DFT results

Compound, Symmetry, Case, Theory, Remark, Result
RbBaBr3, Pmmn, "(100) surface, 9.8 Å film", r2SCAN, -, ionization energy 6.24 eV
Mo3W2Nb, No. 65, "neutral Mo antisite on the W site, supercell of 36 atoms", TM, -, "near-Fermi-level density of states (DOS, window half-width ≈ 0.4 eV) 0.481 states/eV per atom"
RhFe3Ti4, No. 123, -, PET-OMat-S (machine-learned potential), -, cell volume per atom 13.4 Å^3/atom
RuY2LaCa, No. 123, "neutral Ca antisite on the La site, relative to the pure elements, supercell of 30 atoms", HSE06, doubtful: it includes the strain energy of another functional's geometry, E_form 0.28 eV
Al8HfSc3, No. 8, -, PBEsol, -, "near-Fermi-level density of states (DOS, window half-width ≈ 0.4 eV) 0.492 states/eV per atom"
BiSrLi, No. 129, -, PBEsol, -, lowest ω_opt(Γ) (< 0 if imaginary) 55.47 cm-1
HfFe4Al8, I4/mmm, -, PBEsol+DMFT, -, maximum dynamically screened moment of a d shell in the paramagnetic state 0.868 Bohr magnetons; largest instantaneous d-shell moment m_inst 1.849 Bohr magnetons
Pd2LuSi2, No. 139, -, HSE06, -, "near-Fermi-level density of states (DOS, window half-width ≈ 0.4 eV) 0.385 states/eV per atom"
W3NbSSe7, No. 6, -, optB88-vdW, -, "near-Fermi-level density of states (DOS, window half-width ≈ 0.4 eV) 0.350 states/eV per atom"
TaW2Mo3, P4/mmm, "Sn substituting for Ta, 1 in 4", LDA (VWN), -, "near-Fermi-level density of states (DOS, window half-width ≈ 0.4 eV) 0.565 states/eV per atom"
B5N3As2, No. 8, "substitutional Te on the As site (site 1 of 2), 1-in-6 replacement", r2SCAN+D3(BJ)+SOC, doubtful: it includes the strain energy of another functional's geometry, substitution energy E_sub 4.64 eV
TiS2I2, P-1, "sheet, 2 layers", vdW-DF-C09, -, E_vac − E_CBM 5.08 eV
Cs2NaAsBr6, Fm-3m, "neutral Br vacancy, 30-atom cell", r2SCAN+rVV10, -, total spin magnetic moment of the cell 1 Bohr magnetons; maximum local spin moment 0.507 Bohr magnetons
A15 Cr3Ge, -, -, PBEsol, -, "near-Fermi-level density of states (DOS, window half-width ≈ 0.4 eV) 0.742 states/eV per atom"
BiHg3AgO6, No. 167, -, PBEsol, doubtful: the gap is so narrow that the bands may be crossed or inverted, computed bandgap energy 0.09 eV
Ni3Co3V(10-10), No. 176, 11.4 Å slab, r2SCAN+rVV10, doubtful, E_vac − E_F 4.66 eV
A-Gd2O3, -, "substitutional Mo on the Gd site, 1-in-12 replacement", r2SCAN, -, total spin magnetic moment of the cell 80 Bohr magnetons; maximum local spin moment 6.765 Bohr magnetons
SnPdSe2, No. 166, -, PET-OMat-S (machine-learned potential), -, E_f -0.30 eV per atom
Ti2CN, P3m1, "Hf substituting for Ti (site 6 of 6), 1 in 24", LDA, -, "near-Fermi-level density of states (DOS, window half-width ≈ 0.4 eV) 0.313 states/eV per atom"
TaPd9Ga2, P4/mmm, "neutral Ta vacancy, 48-atom cell, from the pure elements", HSE06, doubtful: it includes the strain energy of another functional's geometry, E_form 3.77 eV
Zn13Au3, No. 38, -, PBEsol, -, "near-Fermi-level density of states (DOS, window half-width ≈ 0.4 eV) 0.307 states/eV per atom"
Pb2SnO4, No. 1, -, mBJ, -, reciprocal of the direction-averaged inverse hole effective mass 1.490 m0
Cr, No. 229, -, r2SCAN, -, "near-Fermi-level density of states (DOS, window half-width ≈ 0.4 eV) 0.670 states/eV per atom"
Ru5W, -, "film, in (10-10) orientation,, ~8 Å thick ({11-20} of the parent hexagonal lattice), outermost Ru replaced by Cu", HSE06, -, E_vac − E_F 4.98 eV